Relaxed structures from a DFT study of these cases:
- an S vacancy with added 2 H near the interface of amorphous HfO2 on monolayer WS2
- an S vacancy near the interface of amorphous HfO2 on monolayer WS2

They can include metastable forms and reference structures, such as a clean host or a free molecule. Learned potentials proposed many of the starting structures, and made any amorphous part.

A periodic cell (H10Hf46O96S31W16, charge +2), relaxed in r2SCAN+rVV10:
199
Lattice="12.6808 0 0 0 10.9819 0 0 0 19.6542" pbc="T T T"
S 1.327 1.376 1.501
S 4.458 1.394 1.453
S 7.663 1.368 1.485
S 10.849 1.388 1.535
S 9.251 4.122 1.517
S 12.434 4.125 1.527
S 2.906 4.159 1.52
S 6.045 4.174 1.489
S 1.34 6.885 1.532
S 7.649 6.894 1.512
S 10.843 6.866 1.497
S 6.079 9.645 1.509
S 9.258 9.645 1.527
S 12.441 9.633 1.502
S 2.903 9.655 1.501
S 4.469 6.911 1.554
W 2.913 0.493 3.055
W 6.041 0.458 3.054
W 9.248 0.478 3.087
W 12.438 0.466 3.095
W 1.352 3.2 3.096
W 4.447 3.229 3.055
W 7.651 3.225 3.063
W 10.84 3.22 3.095
W 2.913 5.969 3.122
W 6.067 5.993 3.093
W 9.24 5.969 3.064
W 12.43 5.964 3.083
W 1.338 8.721 3.087
W 7.652 8.725 3.084
W 10.857 8.7 3.057
W 4.493 8.759 3.093
H 6.013 2.282 3.166
H 4.442 1.335 4.061
S 1.362 1.377 4.65
S 9.23 4.141 4.639
S 6.048 4.152 4.649
S 7.665 6.895 4.644
S 10.825 6.872 4.621
S 9.269 9.603 4.607
S 12.429 9.607 4.636
S 7.639 1.377 4.655
S 10.829 1.386 4.652
S 2.927 4.098 4.676
S 12.433 4.136 4.653
S 1.325 6.888 4.667
S 4.5 6.92 4.67
S 2.923 9.68 4.651
S 6.059 9.669 4.665
H 9.103 10.087 6.749
O 2.46 2.007 7.184
H 9.056 3.419 7.202
H 11.112 7.416 7.195
O 12.06 2.563 7.29
O 11.849 10.638 7.255
O 12.055 7.501 7.383
O 9.117 10.827 7.364
H 6.287 5.425 7.462
O 6.709 6.302 7.532
Hf 10.717 1.2 7.624
O 1.584 4.761 7.589
O 3.622 6.629 7.599
O 5.311 3.881 7.765
O 4.289 9.786 7.81
O 8.956 2.79 7.935
O 1.881 9.768 7.944
O 5.148 1.089 8.248
Hf 3.076 0.51 8.322
Hf 1.033 2.849 8.331
Hf 3.585 4.74 8.281
O 10.987 4.973 8.343
Hf 12.625 9.277 8.421
O 7.547 8.977 8.479
Hf 0.084 5.808 8.577
Hf 3.236 8.213 8.641
Hf 6.563 2.587 8.678
Hf 5.955 10.203 8.862
O 1.274 7.508 9.046
O 7.477 0.682 9.263
O 1.011 1.109 9.289
Hf 7.184 7.04 9.267
O 9.094 6.429 9.433
O 10.672 8.838 9.412
Hf 9.071 10.056 9.441
O 10.48 0.692 9.498
O 2.96 3.189 9.557
O 7.452 4.399 9.557
Hf 9.585 4.398 9.634
O 5.275 8.081 9.576
O 0.575 4.251 9.894
O 3.683 5.555 10.151
O 3.139 0.17 10.32
O 12.167 6.539 10.45
O 0.422 9.693 10.363
O 5.915 2.544 10.534
O 11.103 3.183 10.588
O 3.035 8.278 10.773
O 5.765 10.572 10.791
O 8.416 8.537 10.862
O 8.533 2.66 11.034
Hf 10.19 7.347 10.96
O 6.483 6.226 11.097
Hf 1.136 0.52 11.196
Hf 0.864 7.924 11.187
Hf 4.598 6.962 11.321
O 8.851 10.931 11.34
Hf 7.074 1.071 11.45
Hf 10.287 1.574 11.364
Hf 2.918 3.985 11.439
O 10.235 5.332 11.397
Hf 6.825 4.169 11.568
Hf 12.182 4.666 11.647
Hf 4.012 10.185 11.868
O 1.503 5.431 11.961
O 1.767 2.305 12.088
O 11.619 8.262 12.142
O 12.026 0.759 12.235
O 4.86 4.28 12.279
O 5.221 8.6 12.496
O 2.048 10.246 12.499
Hf 8.245 9.3 12.782
O 9.262 7.395 13.006
O 1.492 7.886 13.046
O 4.518 0.635 13.058
O 6.831 2.447 13.058
O 8.173 4.689 13.055
O 3.746 6.559 13.17
O 7.114 10.88 13.202
O 9.788 1.698 13.338
O 12.287 3.573 13.379
O 12.179 6.146 13.65
O 9.939 9.831 13.553
O 2.773 4.021 13.68
Hf 1.781 6.072 13.997
Hf 11.051 7.939 14.075
Hf 11.166 0.359 14.175
Hf 1.319 2.594 14.151
O 6.01 5.963 14.223
Hf 8.521 3.031 14.302
Hf 4.629 4.473 14.449
Hf 8.044 6.294 14.414
Hf 5.023 7.764 14.352
O 7.179 8.329 14.418
Hf 1.6 9.455 14.394
Hf 5.878 0.901 14.46
O 12.241 9.581 14.591
O 1.707 0.549 14.688
O 3.557 9.116 14.853
O 4.784 2.521 15.159
Hf 11.555 4.784 15.176
O 9.983 6.177 15.151
O 0.931 4.563 15.33
O 12.437 1.768 15.382
O 1.392 7.534 15.393
O 10.172 3.279 15.492
O 7.807 4.539 15.546
O 3.42 5.803 15.5
O 7.51 1.8 15.554
O 5.708 10.313 15.697
O 10.17 0.551 15.856
O 9.895 8.73 15.918
O 2.269 2.605 16.13
O 11.98 6.583 16.388
O 5.24 7.806 16.39
O 7.842 6.946 16.508
O 5.283 4.513 16.646
Hf 7.083 8.915 16.595
Hf 1.277 0.731 16.738
O 1.641 9.68 16.665
Hf 3.889 9.519 16.864
Hf 11.215 2.109 17.064
Hf 4.232 2.473 17.121
Hf 10.161 7.116 17.118
O 11.822 4.113 17.182
Hf 0.823 7.739 17.249
O 8.071 10.538 17.235
O 3.338 0.543 17.337
Hf 1.223 3.999 17.299
Hf 7.182 5.088 17.35
Hf 10.255 10.187 17.388
O 12.063 0.14 17.459
Hf 7.746 1.58 17.513
Hf 3.799 5.998 17.458
O 3.07 7.926 17.845
O 1.619 5.935 17.878
O 5.801 1.575 17.964
O 0.549 2.237 18.049
O 11.604 8.459 17.969
O 3.247 4.005 18.1
O 9.735 1.321 18.244
O 7.793 3.461 18.209
O 5.649 9.463 18.176
O 9.175 5.673 18.276
O 8.96 8.505 18.305
H 5.845 10.37 18.465
H 9.562 4.837 18.56
O 5.662 6.15 18.569
H 5.817 7.057 18.863
H 8.845 8.24 19.221

A periodic cell (H10Hf46O96S31W16, charge +2), relaxed in r2SCAN+rVV10:
199
Lattice="12.6808 0 0 0 10.9819 0 0 0 19.6542" pbc="T T T"
S 1.339 1.328 1.513
S 7.672 1.338 1.487
S 10.865 1.347 1.539
S 4.52 1.352 1.461
S 2.948 4.134 1.54
S 6.083 4.12 1.488
S 9.283 4.081 1.52
S 12.47 4.089 1.534
S 7.674 6.85 1.518
S 10.873 6.827 1.504
S 1.368 6.851 1.544
S 2.932 9.604 1.507
S 6.11 9.614 1.524
S 9.28 9.604 1.538
S 12.463 9.59 1.511
S 4.505 6.872 1.567
W 2.95 0.41 3.071
W 9.254 0.448 3.088
W 12.443 0.417 3.105
W 6.081 0.462 3.055
W 1.359 3.175 3.118
W 4.566 3.188 3.064
W 7.659 3.171 3.056
W 10.872 3.181 3.097
W 6.1 5.933 3.099
W 9.268 5.928 3.067
W 12.459 5.926 3.093
W 2.945 5.951 3.136
W 1.362 8.686 3.102
W 4.525 8.721 3.105
W 7.676 8.68 3.09
W 10.881 8.66 3.067
H 3.006 2.233 3.213
H 4.606 1.324 4.073
S 7.632 1.366 4.641
S 6.106 4.073 4.648
S 9.254 4.095 4.631
S 7.694 6.847 4.649
S 10.847 6.829 4.628
S 9.286 9.568 4.613
S 12.445 9.565 4.649
S 1.349 1.31 4.678
S 10.835 1.349 4.654
S 2.985 4.101 4.696
S 12.456 4.1 4.67
S 1.349 6.854 4.681
S 4.542 6.88 4.681
S 2.958 9.626 4.674
S 6.095 9.648 4.662
H 9.093 10.101 6.742
O 2.454 2.019 7.181
H 9.055 3.427 7.195
H 11.109 7.428 7.195
O 11.849 10.649 7.249
O 12.059 2.572 7.283
O 12.053 7.514 7.381
O 9.116 10.837 7.362
H 6.281 5.438 7.461
O 6.698 6.317 7.534
Hf 10.714 1.209 7.62
O 1.579 4.774 7.586
O 3.613 6.644 7.594
O 5.307 3.895 7.76
O 4.285 9.8 7.809
O 8.955 2.804 7.934
O 1.878 9.783 7.94
O 5.143 1.104 8.246
Hf 3.072 0.525 8.322
Hf 1.029 2.862 8.329
Hf 3.581 4.754 8.276
O 10.987 4.985 8.341
Hf 12.622 9.29 8.42
O 7.543 8.99 8.478
Hf 0.082 5.822 8.578
Hf 3.232 8.227 8.641
Hf 6.559 2.601 8.675
Hf 5.952 10.217 8.859
O 1.27 7.523 9.046
O 7.474 0.696 9.259
O 1.007 1.123 9.287
Hf 7.18 7.054 9.266
O 9.091 6.442 9.43
O 10.669 8.85 9.409
Hf 9.068 10.068 9.438
O 10.478 0.703 9.495
O 2.958 3.203 9.552
O 7.448 4.412 9.554
Hf 9.581 4.41 9.63
O 5.27 8.095 9.575
O 0.575 4.264 9.895
O 3.678 5.57 10.145
O 3.135 0.184 10.319
O 12.163 6.552 10.449
O 0.419 9.707 10.361
O 5.911 2.558 10.53
O 11.101 3.196 10.585
O 3.031 8.291 10.773
O 5.761 10.586 10.788
O 8.413 8.55 10.86
O 8.53 2.673 11.03
Hf 10.186 7.359 10.958
O 6.479 6.24 11.095
Hf 1.132 0.534 11.196
Hf 0.859 7.938 11.187
Hf 4.593 6.974 11.32
O 8.847 10.945 11.337
Hf 7.071 1.085 11.447
Hf 10.283 1.588 11.361
Hf 2.911 4 11.435
O 10.231 5.345 11.394
Hf 6.821 4.183 11.565
Hf 12.177 4.679 11.646
Hf 4.009 10.197 11.867
O 1.498 5.448 11.959
O 1.763 2.32 12.085
O 11.614 8.275 12.14
O 12.022 0.773 12.233
O 4.854 4.297 12.273
O 5.218 8.613 12.493
O 2.044 10.26 12.498
Hf 8.241 9.314 12.78
O 9.258 7.409 13.004
O 1.486 7.901 13.046
O 4.515 0.648 13.057
O 6.826 2.461 13.055
O 8.168 4.703 13.052
O 3.741 6.575 13.169
O 7.111 10.895 13.199
O 9.784 1.712 13.335
O 12.283 3.587 13.378
O 12.174 6.16 13.648
O 9.935 9.846 13.55
O 2.768 4.036 13.677
Hf 1.776 6.087 13.996
Hf 1.315 2.61 14.149
Hf 11.046 7.953 14.074
Hf 11.162 0.374 14.173
O 6.006 5.977 14.219
Hf 8.516 3.045 14.3
Hf 4.624 4.488 14.447
Hf 8.04 6.308 14.411
Hf 5.02 7.779 14.35
O 7.175 8.343 14.416
Hf 1.595 9.47 14.393
Hf 5.874 0.915 14.459
O 12.236 9.596 14.589
O 1.702 0.564 14.687
O 3.553 9.13 14.851
O 9.979 6.191 15.149
O 4.779 2.535 15.156
Hf 11.551 4.798 15.175
O 0.926 4.578 15.328
O 12.433 1.783 15.381
O 1.388 7.548 15.392
O 10.168 3.294 15.49
O 7.803 4.553 15.543
O 3.414 5.817 15.498
O 7.504 1.815 15.553
O 5.703 10.327 15.694
O 10.167 0.566 15.853
O 9.891 8.744 15.915
O 2.264 2.62 16.128
O 11.974 6.6 16.386
O 5.235 7.819 16.389
O 7.838 6.96 16.504
O 5.279 4.529 16.642
Hf 7.079 8.929 16.595
Hf 1.272 0.747 16.736
O 1.636 9.695 16.664
Hf 3.885 9.535 16.862
Hf 11.21 2.124 17.063
Hf 4.227 2.49 17.118
Hf 10.154 7.131 17.117
O 11.819 4.128 17.181
Hf 0.816 7.755 17.247
O 8.066 10.556 17.23
O 3.333 0.558 17.335
Hf 1.22 4.014 17.298
Hf 7.179 5.103 17.347
Hf 10.248 10.203 17.384
O 12.058 0.155 17.458
Hf 7.74 1.596 17.514
Hf 3.796 6.015 17.456
O 3.065 7.943 17.846
O 1.613 5.952 17.876
O 5.795 1.593 17.964
O 0.546 2.252 18.05
O 11.595 8.474 17.97
O 3.242 4.023 18.096
O 9.73 1.337 18.241
O 7.786 3.477 18.208
O 5.644 9.475 18.173
O 9.167 5.689 18.275
O 8.947 8.522 18.296
H 5.842 10.377 18.476
H 9.549 4.858 18.579
O 5.659 6.161 18.567
H 5.815 7.066 18.868
H 8.827 8.271 19.216

A periodic cell (H10Hf46O96S31W16), relaxed in r2SCAN+rVV10:
199
Lattice="12.6808 0 0 0 10.9819 0 0 0 19.6542" pbc="T T T"
S 1.276 1.375 1.542
S 4.414 1.416 1.523
S 7.566 1.378 1.524
S 2.789 4.148 1.498
S 9.201 4.113 1.534
S 12.363 4.115 1.54
S 6.052 4.153 1.461
S 1.245 6.893 1.5
S 4.406 6.887 1.494
S 7.614 6.899 1.485
S 10.778 6.877 1.497
S 2.834 9.645 1.483
S 6.022 9.646 1.503
S 9.194 9.67 1.535
S 12.364 9.657 1.508
S 10.778 1.396 1.571
W 4.434 3.306 3.032
W 6.021 5.978 3.036
W 4.429 8.712 3.049
W 2.903 0.421 3.074
W 5.931 0.424 3.072
W 9.157 0.493 3.104
W 12.376 0.471 3.112
W 1.282 3.216 3.112
W 7.572 3.231 3.072
W 10.778 3.227 3.121
W 2.833 5.972 3.063
W 9.183 5.971 3.06
W 12.361 5.968 3.076
W 1.268 8.715 3.067
W 7.587 8.715 3.066
W 10.789 8.71 3.059
H 4.426 0.54 4.147
H 4.444 2.276 4.369
S 1.334 1.363 4.644
S 7.494 1.394 4.636
S 9.162 4.15 4.647
S 2.874 4.158 4.644
S 6.007 4.173 4.615
S 1.269 6.886 4.637
S 4.438 6.885 4.61
S 7.593 6.886 4.614
S 10.759 6.879 4.619
S 2.868 9.601 4.644
S 5.989 9.606 4.65
S 9.184 9.603 4.604
S 12.371 9.602 4.631
S 10.752 1.385 4.676
S 12.373 4.154 4.665
H 9 10.112 6.708
H 11.231 7.43 7.024
O 2.495 2.033 7.23
H 9.013 3.409 7.173
O 12.063 2.576 7.344
O 11.896 10.662 7.29
H 6.295 5.427 7.439
O 12.121 7.509 7.39
O 9.146 10.79 7.378
Hf 10.721 1.2 7.57
O 1.595 4.764 7.621
O 6.705 6.301 7.565
O 3.643 6.624 7.633
O 5.331 3.877 7.795
O 4.308 9.788 7.832
O 8.941 2.812 7.939
O 1.906 9.772 7.978
Hf 3.098 0.517 8.332
O 5.17 1.09 8.265
Hf 1.048 2.852 8.347
Hf 3.599 4.732 8.277
O 11.012 4.979 8.362
Hf 12.651 9.283 8.428
O 7.562 8.971 8.491
Hf 0.105 5.816 8.582
Hf 6.589 2.591 8.672
Hf 3.257 8.214 8.654
Hf 5.977 10.204 8.865
O 1.3 7.505 9.076
O 7.496 0.677 9.268
O 1.044 1.113 9.31
Hf 7.201 7.036 9.277
O 9.114 6.43 9.439
O 10.701 8.843 9.43
Hf 9.096 10.056 9.427
O 10.467 0.717 9.467
O 2.986 3.197 9.586
O 7.469 4.41 9.574
Hf 9.602 4.398 9.63
O 5.295 8.081 9.593
O 0.602 4.256 9.922
O 3.7 5.56 10.16
O 3.169 0.178 10.336
O 0.447 9.697 10.379
O 5.944 2.542 10.536
O 12.184 6.542 10.46
O 11.123 3.19 10.596
O 3.059 8.286 10.789
O 5.789 10.569 10.798
O 8.437 8.536 10.868
O 8.556 2.658 11.027
Hf 10.21 7.35 10.961
O 6.504 6.228 11.116
Hf 1.167 0.523 11.206
Hf 0.883 7.925 11.197
Hf 10.309 1.571 11.343
Hf 4.619 6.961 11.325
O 8.874 10.928 11.336
Hf 7.1 1.069 11.445
Hf 2.932 4.001 11.445
O 10.252 5.335 11.402
Hf 6.844 4.167 11.572
Hf 12.197 4.673 11.651
Hf 4.036 10.182 11.875
O 1.516 5.45 11.976
O 1.791 2.308 12.103
O 11.639 8.262 12.149
O 12.045 0.763 12.223
O 4.878 4.276 12.284
O 5.247 8.601 12.503
O 2.075 10.247 12.511
Hf 8.263 9.3 12.781
O 9.284 7.396 13.009
O 4.543 0.63 13.067
O 6.857 2.445 13.057
O 8.199 4.687 13.052
O 1.515 7.892 13.057
O 3.764 6.562 13.17
O 7.14 10.883 13.203
O 9.81 1.702 13.323
O 12.311 3.584 13.385
O 9.958 9.834 13.546
O 2.79 4.033 13.69
O 12.2 6.157 13.668
Hf 1.799 6.079 14.01
Hf 11.066 7.945 14.083
Hf 11.185 0.367 14.165
Hf 1.339 2.602 14.157
O 6.033 5.964 14.213
Hf 8.543 3.028 14.302
Hf 8.067 6.294 14.413
Hf 5.043 7.763 14.356
O 7.201 8.326 14.418
Hf 1.617 9.459 14.404
Hf 5.904 0.9 14.466
Hf 4.648 4.48 14.457
O 12.259 9.591 14.579
O 1.726 0.553 14.687
O 3.572 9.109 14.855
O 4.8 2.519 15.149
Hf 11.576 4.787 15.19
O 10.008 6.178 15.154
O 0.953 4.57 15.341
O 12.454 1.771 15.37
O 1.39 7.54 15.402
O 10.195 3.28 15.484
O 7.827 4.54 15.533
O 3.446 5.825 15.499
O 7.533 1.8 15.557
O 5.724 10.304 15.683
O 10.191 0.55 15.838
O 9.932 8.721 15.904
O 2.284 2.608 16.127
O 12 6.566 16.421
O 5.259 7.805 16.387
O 7.868 6.942 16.5
O 5.307 4.515 16.622
Hf 7.099 8.903 16.607
Hf 1.298 0.734 16.736
O 1.659 9.683 16.665
Hf 3.912 9.522 16.865
Hf 11.234 2.104 17.062
Hf 4.252 2.477 17.116
Hf 10.184 7.12 17.13
O 11.842 4.104 17.181
O 8.092 10.534 17.191
O 3.36 0.544 17.317
Hf 1.245 3.999 17.311
Hf 0.843 7.74 17.267
O 12.085 0.137 17.433
Hf 7.216 5.081 17.35
Hf 10.273 10.191 17.382
Hf 7.762 1.567 17.525
Hf 3.824 6.003 17.467
O 3.084 7.928 17.827
O 5.816 1.578 17.94
O 1.644 5.936 17.872
O 0.564 2.23 18.033
O 11.62 8.471 17.959
O 3.27 4.012 18.073
O 9.759 1.29 18.221
O 7.842 3.448 18.167
O 5.667 9.457 18.159
O 9.186 5.669 18.256
O 8.974 8.517 18.285
O 5.693 6.114 18.533
H 5.858 10.338 18.52
H 9.561 4.877 18.659
H 5.858 6.925 19.029
H 8.859 8.336 19.224

A periodic cell (H10Hf46O96S31W16), relaxed in r2SCAN+rVV10:
199
Lattice="12.6808 0 0 0 10.9819 0 0 0 19.6542" pbc="T T T"
S 1.331 1.299 1.493
S 4.51 1.287 1.452
S 7.724 1.289 1.463
S 10.886 1.293 1.545
S 6.096 4.049 1.51
S 9.33 4.048 1.499
S 12.499 4.034 1.525
S 1.393 6.768 1.538
S 7.685 6.793 1.522
S 10.896 6.78 1.506
S 2.956 9.505 1.504
S 9.292 9.546 1.548
S 12.482 9.528 1.511
S 2.992 4.008 1.571
S 4.516 6.8 1.588
S 6.103 9.562 1.561
W 2.911 0.384 3.018
W 6.133 0.535 3.028
W 7.727 3.128 3.036
W 9.271 0.401 3.087
W 12.472 0.368 3.091
W 4.647 3.02 3.081
W 1.381 3.084 3.102
W 10.899 3.14 3.087
W 2.963 5.848 3.123
W 6.125 5.859 3.107
W 9.289 5.879 3.064
W 12.484 5.865 3.087
W 1.382 8.607 3.087
W 4.513 8.648 3.118
W 7.693 8.62 3.085
W 10.899 8.61 3.066
H 4.102 1.168 4.099
S 1.383 1.263 4.648
S 10.859 1.3 4.65
S 9.293 4.053 4.624
S 7.709 6.792 4.649
S 10.871 6.779 4.622
S 9.293 9.515 4.611
S 12.476 9.509 4.633
S 6.105 9.659 4.621
S 7.659 1.358 4.655
S 3.04 3.952 4.652
S 6.162 3.973 4.657
S 12.488 4.044 4.652
S 1.381 6.776 4.673
S 4.55 6.792 4.672
S 2.948 9.585 4.655
H 8.986 10.133 6.686
H 11.321 7.447 6.933
O 2.466 2.039 7.23
H 8.989 3.429 7.151
O 11.911 10.687 7.309
O 12.052 2.605 7.366
H 6.293 5.467 7.408
O 12.161 7.527 7.404
O 9.147 10.798 7.367
Hf 10.721 1.216 7.526
O 1.581 4.784 7.625
O 6.673 6.348 7.571
O 3.625 6.67 7.595
O 5.331 3.919 7.774
O 8.924 2.862 7.94
O 4.306 9.806 7.856
O 1.911 9.784 8.013
Hf 3.597 4.781 8.222
Hf 3.092 0.531 8.327
O 5.163 1.124 8.259
Hf 1.05 2.871 8.339
O 11.053 4.989 8.401
Hf 12.659 9.308 8.441
O 7.551 9.009 8.497
Hf 6.579 2.632 8.646
Hf 0.122 5.855 8.586
Hf 3.269 8.224 8.68
Hf 5.974 10.247 8.861
O 1.312 7.521 9.114
O 7.493 0.72 9.262
O 1.042 1.143 9.321
Hf 7.189 7.08 9.269
O 10.449 0.767 9.443
O 9.109 6.457 9.425
O 10.696 8.879 9.435
Hf 9.095 10.096 9.412
O 3.018 3.235 9.544
Hf 9.589 4.427 9.623
O 7.454 4.451 9.567
O 5.28 8.092 9.615
O 0.711 4.289 10.007
O 3.633 5.648 10.1
O 3.163 0.204 10.335
O 0.448 9.713 10.4
O 5.942 2.586 10.522
O 12.155 6.573 10.451
O 11.144 3.237 10.59
O 3.061 8.31 10.841
O 5.79 10.611 10.799
Hf 10.192 7.388 10.948
O 8.432 8.578 10.864
O 8.566 2.709 11.018
O 6.518 6.276 11.113
Hf 1.159 0.543 11.207
Hf 0.882 7.926 11.215
Hf 10.311 1.613 11.316
Hf 2.793 4.087 11.345
O 8.871 10.971 11.329
Hf 7.1 1.119 11.424
O 10.226 5.37 11.409
Hf 4.613 6.932 11.352
Hf 6.813 4.218 11.545
Hf 12.168 4.731 11.651
Hf 4.029 10.179 11.848
O 1.471 5.61 11.977
O 1.755 2.361 12.085
O 11.621 8.289 12.149
O 12.032 0.804 12.225
O 4.821 4.442 12.2
O 5.273 8.618 12.489
O 2.083 10.308 12.529
Hf 8.246 9.351 12.77
O 6.819 2.506 13.038
O 8.165 4.745 13.043
O 9.261 7.449 13.015
O 4.521 0.612 13.084
O 1.485 7.971 13.089
O 3.746 6.635 13.226
O 7.138 10.946 13.2
O 9.796 1.759 13.306
O 12.296 3.654 13.386
O 9.939 9.888 13.545
O 2.741 4.117 13.634
O 12.181 6.224 13.703
Hf 1.765 6.156 14.027
Hf 1.323 2.668 14.126
Hf 11.047 8.008 14.077
Hf 11.158 0.427 14.155
O 6.016 6.039 14.212
Hf 8.524 3.088 14.269
Hf 5.879 0.944 14.446
Hf 4.6 4.579 14.391
Hf 8.052 6.346 14.412
Hf 5.049 7.852 14.358
O 7.203 8.396 14.447
Hf 1.603 9.533 14.41
O 12.242 9.66 14.583
O 1.736 0.627 14.693
O 3.557 9.164 14.864
O 4.774 2.599 15.084
Hf 11.551 4.847 15.2
O 9.991 6.239 15.164
O 0.93 4.628 15.344
O 12.451 1.83 15.35
O 1.359 7.612 15.431
O 7.525 1.855 15.535
O 10.174 3.331 15.48
O 7.815 4.586 15.525
O 3.396 5.85 15.519
O 5.718 10.355 15.705
O 10.175 0.612 15.845
O 9.925 8.769 15.908
O 2.296 2.699 16.11
O 5.243 7.858 16.401
O 11.977 6.604 16.473
O 7.853 6.99 16.503
O 5.274 4.551 16.578
Hf 7.091 8.947 16.63
Hf 1.304 0.802 16.73
O 1.66 9.757 16.683
Hf 3.881 9.582 16.867
Hf 11.261 2.162 17.045
Hf 4.184 2.615 17.028
Hf 10.147 7.155 17.144
O 11.828 4.157 17.183
O 8.107 10.584 17.191
O 3.377 0.642 17.286
Hf 1.222 4.087 17.311
Hf 7.18 5.115 17.34
Hf 0.816 7.806 17.291
O 12.088 0.194 17.419
Hf 10.29 10.216 17.367
Hf 7.886 1.612 17.472
Hf 3.803 6.085 17.47
O 3.071 7.999 17.844
O 5.804 1.518 17.913
O 1.63 6.012 17.882
O 0.575 2.294 18.005
O 11.581 8.541 17.956
H 5.552 0.589 18.101
O 3.248 4.087 18.055
O 5.623 9.693 18.145
O 9.773 1.409 18.212
O 7.649 3.444 18.177
O 9.156 5.643 18.204
O 8.926 8.552 18.276
O 5.668 6.105 18.519
H 9.539 4.926 18.726
H 5.659 9.468 19.09
H 8.843 8.483 19.235
H 5.788 6.561 19.361
